## HfO4Sn (space group I4_1/a, tetragonal)
r2SCANh results
volume: 11.2 Å3/atom

## I5Sr2Tl (space group Cc, monoclinic)
DFT (PBE) results
density: 4.19 g/cc
decomposition energy (negative if stable): 25 meV atom⁻¹
cohesive energy E_c: 2.92 eV per atom
measured: I5Sr2Tl (P21/c): density 5.32 g/cm³ (doped with 1% Eu)

## Tl3WO3F3 (space group R3)
r2SCAN+rVV10 results
heat of formation: -2.09 eV per atom

## Rb3Na2Os2O11 (space group P1)
r2SCAN meta-GGA results
remark: the magnetic order is undecided
net spin moment: 0.06 μ_B/atom

## TiIrSi (space group Pnma)
DFT (PBE) results
volume: 14.7 Å3/atom

## As2Au3Cs3 (space group P6_3mc, hexagonal)
r2SCAN+rVV10 results
net spin moment: 0.00 μ_B/atom

## FeNa2O6Te (space group P2_1/c, monoclinic)
r2SCAN meta-GGA results
density: 5.07 g/cc
decomposition energy (negative if stable): 68 meV atom⁻¹
cohesive energy E_c: 4.06 eV per atom

## Ca2Fe3O12Sb2 (space group C2/m, monoclinic)
r2SCAN+U results
net spin moment: 0.00 μ_B/atom

## MnCrO4 (space group P21/c)
r2SCAN+U results
largest local moment: 2.66 μ_B
magnetization: 1.04 T
ferromagnetic stabilization energy relative to the lowest competing magnetic order: 2.5 meV per magnetic atom
measured: Mn0.5Cr0.5O2 (alloy, orthorhombically distorted rutile, CaCl2 type, Pnnm): saturation moment per atom 0.107 μB

## HfMo4Si3 (space group I4/mcm, tetragonal)
DFT (PBE) results
net spin moment: 0.00 μ_B/atom

## KAg3S2 (space group Fd-3m)
r2SCAN+rVV10 results
net spin moment: 0.00 μ_B/atom

## Fe2Cr2O9 (space group C2/m)
r2SCAN+U results
largest local moment: 3.66 μ_B
magnetization: 0.00 T
ferromagnetic stabilization energy relative to the lowest competing magnetic order: -170 meV per magnetic atom

## As2Be2NaRb (space group P-3m1, trigonal)
r2SCAN meta-GGA results
density: 3.56 g/cc
decomposition energy (negative if stable): 37 meV atom⁻¹
cohesive energy E_c: 3.03 eV per atom

## TiMn4BeGa2 (space group I41/amd)
r2SCAN meta-GGA results
largest local moment: 3.26 μ_B
magnetization: 1.21 T
magnitude of the spin polarization at the Fermi level: 17 %

## Co2KO8P2 (space group R-3, rhombohedral)
r2SCAN meta-GGA results
largest local moment: 2.78 μ_B
magnetization: 0.00 T
ferromagnetic stabilization energy relative to the lowest competing magnetic order: -6 meV per magnetic atom

## Mg2O4V (space group Fd-3m, cubic)
r2SCAN meta-GGA results
density: 3.76 g/cc
decomposition energy (negative if stable): 45 meV atom⁻¹
cohesive energy E_c: 5.59 eV per atom
measured: density 3.66 g/cm³ (spinel, X-ray density)

## F5MnRb2 (space group I4mm, tetragonal)
r2SCAN+U results
volume: 19.2 Å3/atom

## NbMnGe (space group P-62m)
DFT (PBE) results
density: 8.20 g/cc
decomposition energy (negative if stable): 13 meV atom⁻¹
cohesive energy E_c: 5.23 eV per atom
N(E_F): 0.62 per eV per atom

## BaCrSiS4 (space group I-4)
r2SCAN+rVV10 results
largest local moment: 3.33 μ_B
magnetization: 0.00 T
ferromagnetic stabilization energy relative to the lowest competing magnetic order: -2 meV per magnetic atom

## TlY(CN2)2 (space group P-3m1)
r2SCAN+rVV10 results
net spin moment: 0.00 μ_B/atom

## Na2PdTe (space group Cmcm, orthorhombic)
r2SCAN meta-GGA results
net spin moment: 0.00 μ_B/atom

## HgLi3Se3Tl (space group P222_1, orthorhombic)
r2SCAN+rVV10 results
volume: 22.5 Å3/atom

## C2TaW (space group P6_3/mmc, hexagonal)
r2SCAN meta-GGA results
heat of formation: -0.36 eV per atom

## Cl7CsLa2 (space group Cmcm, orthorhombic)
r2SCAN+rVV10 results
density: 3.67 g/cc
decomposition energy (negative if stable): 34 meV atom⁻¹
cohesive energy E_c: 4.59 eV per atom